DFT results

When the reaction TaCp(CO)3* → Ta(CO)3* + (Cp)* on N-terminated ε-TaN(10-11) is calculated with optB88-vdW//rev-vdW-DF2 (remark: the same calculation in rev-vdW-DF2 missed its lab check), the activation barrier relative to the adsorbed reactant is 0.23 eV.

When the decomposition of SiCl₄* to SiCl₃* + Cl* over silicon-terminated TaSi₂(10-12) with preadsorbed tantalum (17.7 atoms/nm²) (1.53 nm² surface supercell) is calculated with rev-vdW-DF2 (remark: this method missed its lab check on clean surfaces' barriers; the surface itself rearranges; an adsorbed state may be short-lived; it may split as it lands; the layer has a lower arrangement that the search missed; the path may rise further; only an estimate, as no saddle converged; further bonds break past the saddle), the activation barrier relative to the adsorbed reactant is 0.04 eV.

When the reaction CH3OH* → CH3* + OH* on Ru(0001) precovered with 1.3 (Cp) per nm² (1.59 nm² cell) is calculated with rev-vdW-DF2 (remark: this method missed its lab check on clean surfaces' barriers; a structure isn't fully relaxed; a lower path, on which other bonds change too, may exist), the activation barrier relative to the adsorbed reactant is 1.55 eV, the ETS − E(separately adsorbed products) is 2.48 eV and the transition-state energy referenced to the vapor-phase reactant is 0.87 eV.

We ran r2SCAN+rVV10//rev-vdW-DF2 on PH₃* → PH₂* + H* on Al/Cu-terminated η2-CuAl(001) (axes b < c < a) (remark: the same calculation in rev-vdW-DF2 missed its lab check) and found that its activation barrier relative to the adsorbed reactant is 0.65 eV and its transition-state energy referenced to the vapor-phase reactant is -0.10 eV.

When the reaction Ir(C2H4)2(acac)* → Ir(C2H4)2* + acac* on Ir(111) precovered with 23.0 B per nm² (1.61 nm² cell, acac: acetylacetonate) is calculated with r2SCAN+rVV10//rev-vdW-DF2 (remark: the same calculation in rev-vdW-DF2 missed its lab check on clean surfaces' barriers; the layer has a lower arrangement that the search missed; the barrier may be too high, as the path starts above the reactants' lowest state; the search may have missed a lower arrangement of the layer; the saddle is mainly another motion than the bond's breaking), the activation barrier relative to the adsorbed reactant is 0.62 eV and the transition-state energy referenced to the vapor-phase reactant is -2.32 eV.

We ran r2SCAN+rVV10//rev-vdW-DF2 on the reaction Hf(NH2)Cp2Cl* → HfCp2Cl* + NH2* on Hf/N-terminated HfN(100) (remark: the same calculation in rev-vdW-DF2 missed its lab check) and found that its activation barrier relative to the adsorbed reactant is 0.79 eV.

We ran r2SCAN+rVV10//rev-vdW-DF2 on the reaction Zr(CH3O)(MeCp)(CH3)* → Zr(CH3O)(CH3)* + (MeCp)* on Si-terminated ZrSi2(021) (axes c < a < b) (remark: the same calculation in rev-vdW-DF2 missed its lab check) and found that its activation barrier relative to the adsorbed reactant is 2.19 eV.

When SiCl₄* → SiCl₃* + Cl* on the Si-terminated CoSi₂(111) surface with 6.3 CH₂CHCH₂/nm² preadsorbed (1.12 nm² surface supercell) is calculated with r2SCAN+rVV10//rev-vdW-DF2 (remark: the same calculation in rev-vdW-DF2 missed its lab check on clean surfaces' barriers; the surface itself rearranges; the barrier may be too high, as the path starts above the reactants' lowest state; the layer rearranges into a higher form than its reference, and a lower one may exist; the search may have missed a lower arrangement of the layer; the barrier may be too low, as DFT didn't follow the whole path), the activation barrier relative to the adsorbed reactant is 2.63 eV.

When the reaction Al(CH3)3* → Al(CH3)2* + CH3* on Al-terminated RuAl(100) precovered with 2.5 Me-amd per nm² (1.61 nm² cell, Me-amd: N,N'-dimethylacetamidinate) is calculated with rev-vdW-DF2 (remark: this method missed its lab check on clean surfaces' barriers; the layer rearranges into a higher form than its reference, and a lower one may exist), the activation barrier relative to the adsorbed reactant is 0.96 eV and the ETS − E(separately adsorbed products) is 0.87 eV.

We ran rev-vdW-DF2 on the reaction Al(CH3CH(CH2)CH3)2(iPr-amd)* → Al(CH3CH(CH2)CH3)2* + iPr-amd* on Al-terminated NiAl(100) (iPr-amd: N,N'-diisopropylacetamidinate) (remark: this method missed its lab check) and found that its activation barrier relative to the adsorbed reactant is 0.23 eV and its transition-state energy referenced to the vapor-phase reactant is -1.83 eV.

We ran RPBE//rev-vdW-DF2 on the AlH(CH₃)* → Al(CH₃)* + H* step on a θ-CuAl₂(101) slab with mixed Al/Cu termination and found that its activation barrier relative to the adsorbed reactant is 0.27 eV.

We ran optB88-vdW//rev-vdW-DF2 on the surface reaction cyclo[CH(SiH₂)CHCHCHCH]* -> cyclo[CH(SiH)CHCHCHCH]* + H* on the (131) face of C54 TiSi₂, Si/Ti-terminated, in the a < b < c setting (remark: the same calculation in rev-vdW-DF2 missed its lab check; an adsorbate has partly split) and found that its activation barrier relative to the adsorbed reactant is 0.46 eV.

When the surface step SiHOC(CH₃)(CHC(CH₃)(O))* → SiOC(CH₃)(CHC(CH₃)(O))* + H* on the Rh(100) surface is calculated with rev-vdW-DF2 (remark: this method missed its lab check; the path may rise further; only an estimate, as no saddle converged), the activation barrier relative to the adsorbed reactant is 0.62 eV.

We ran r2SCAN+rVV10//rev-vdW-DF2 on the reaction Ni(tmeda)* → Ni(CH3N(CH2)CH2CH2N(CH3)CH3)* + H* on Al-terminated Ni2Al3(10-11) (tmeda: tetramethylethylenediamine) (remark: the same calculation in rev-vdW-DF2 missed its lab check) and found that its activation barrier relative to the adsorbed reactant is 1.48 eV.

When the reaction CN* → C* + N* on Si-terminated HfSi(210) (axes b < c < a) is calculated with RPBE//rev-vdW-DF2 (remark: the surface itself rearranges), the activation barrier relative to the adsorbed reactant is 0.97 eV.

When CH₃C(CH₃)OH(ads) → CH₃C(CH₂)OH(ads) + H(ads) on the W(110) surface is calculated with optB88-vdW//rev-vdW-DF2 (remark: the same calculation in rev-vdW-DF2 missed its lab check), the activation barrier relative to the adsorbed reactant is 0.58 eV.

When the reaction H2* → 2 H* on Si-terminated Mo3Si(110) precovered with 17.7 H per nm² (1.35 nm² surface supercell) is calculated with r2SCAN+rVV10//rev-vdW-DF2 (remark: the same calculation in rev-vdW-DF2 missed its lab check on clean surfaces' barriers; an adsorbed state may be short-lived; the layer rearranges into a higher form than its reference, and a lower one may exist; the search may have missed a lower arrangement of the layer), the activation barrier relative to the adsorbed reactant is 0.53 eV.

We ran RPBE//rev-vdW-DF2 on the reaction MoO2(acac)2* → MoO2(acac)* + acac* on Mo(110) precovered with 9.1 NH per nm² (1.75 nm² cell, acac: acetylacetonate) (remark: the layer rearranges into a higher form than its reference, and a lower one may exist; the layer has a lower arrangement that the search missed; the barrier may be too high, as the path starts above the reactants' lowest state; only an estimate, as no saddle converged) and found that its activation barrier relative to the adsorbed reactant is 2.11 eV.

When the reaction TaCl5* → TaCl4* + Cl* on Al-terminated Al3Ta(110) precovered with 17.2 H per nm² (1.4 nm² cell) is calculated with r2SCAN+rVV10//rev-vdW-DF2 (remark: the same calculation in rev-vdW-DF2 missed its lab check on clean surfaces' barriers; the surface itself rearranges; it may split as it lands; the search may have missed a lower arrangement of the layer; may include a further rebuilding of the surface), the activation barrier relative to the adsorbed reactant is 0.10 eV.

We ran rev-vdW-DF2 on CHNH* → CNH* + H* on D0₂₃-ZrAl₃(110), Al-terminated (remark: this method missed its lab check; a much lower path may exist) and found that its activation barrier relative to the adsorbed reactant is 1.44 eV.

We ran r2SCAN+rVV10//rev-vdW-DF2 on SiF₂N(CH₃)₂* dissociation to SiFN(CH₃)₂* and F* on Mo/Si-terminated t-MoSi₂(110) (remark: the same calculation in rev-vdW-DF2 missed its lab check) and found that its activation barrier relative to the adsorbed reactant is 1.24 eV.

When the reaction NiCp(NO)* → Ni(NO)* + (Cp)* on Ni/Si-terminated NiSi(111) precovered with 1.9 (Cp) per nm² (1.54 nm² surface supercell) is calculated with RPBE//rev-vdW-DF2 (remark: the surface itself rearranges; only an estimate, as no saddle converged), the activation barrier relative to the adsorbed reactant is 1.48 eV and the transition-state energy referenced to the vapor-phase reactant is 0.47 eV.

When the reaction Ni(CH2CHCH2)(Cp)* → Ni(CH2CCH2)(Cp)* + H* on Ni-terminated δ-Ni2Si(100) (axes b < a < c) precovered with 1.9 CH2CHCH2 per nm² (1.05 nm² surface supercell) is calculated with r2SCAN+rVV10//rev-vdW-DF2 (remark: the same calculation in rev-vdW-DF2 missed its lab check on clean surfaces' barriers; the layer rearranges into a higher form than its reference, and a lower one may exist; an adsorbate's ring lies on the surface, and has nearly left its metal; close to its periodic image, so may depend on the cell's size; DFT didn't follow the whole path), the activation barrier relative to the adsorbed reactant is 1.24 eV.

When the splitting of adsorbed O₂ into 2 adsorbed oxygen atoms on the silicon-terminated (112) face of tetragonal WSi₂ already carrying 12.9 oxygen atoms per square nanometer (1.24 nm² surface supercell) is calculated with rev-vdW-DF2 (remark: this method missed its lab check on clean surfaces' barriers; the surface itself rearranges; the layer rearranges into a higher form than its reference, and a lower one may exist; it may split as it lands; may include a further rebuilding of the surface), the activation barrier relative to the adsorbed reactant is 0.40 eV.

We ran optB88-vdW//rev-vdW-DF2 on the reaction Mo(N(CH3)2)4(NH3)* → Mo(N(CH3)2)4(NH2)* + H* on Mo/N-terminated β-Mo2N(001) (remark: the same calculation in rev-vdW-DF2 missed its lab check; the barrier may be far too high, as the path may not begin at the reactant's lowest pose; only an estimate, as no saddle converged) and found that its activation barrier relative to the adsorbed reactant is 0.48 eV.

We ran rev-vdW-DF2 on the reaction SiF* → F* + Si* on Si-terminated NbSi2(10-12) precovered with 13.7 Si per nm² (1.53 nm² surface supercell) (remark: this method missed its lab check on clean surfaces' barriers; the surface itself rearranges; the layer has a lower arrangement that the search missed) and found that its activation barrier relative to the adsorbed reactant is 0.47 eV and its ETS − E(separately adsorbed products) is 0.84 eV.

We ran RPBE//rev-vdW-DF2 on the reaction Mo((CH3)3CN)2(CH3NCH2)(N(CH3)2)* → Mo((CH3)3CN)2(N(CH3)2)* + CH3NCH2* on Si-terminated Mo5Si3(110) (remark: the barrier may be too low, as DFT didn't follow the whole path) and found that its activation barrier relative to the adsorbed reactant is 0.14 eV.